Calculated properties

[r2SCAN+rVV10] otherwise hydrogen-terminated Si(001) 2x1 surface, reaction PH2C(CH3)3(g) → PH2* + C(CH3)3* (dissociative adsorption) at the two atoms of one dimer (bare Si and bare Si), periodic surface cell, 2.36 nm²: length of the newly formed P-Si bond in the product = 2.28 angstrom, length of the newly formed C-Si bond in the product = 1.93 angstrom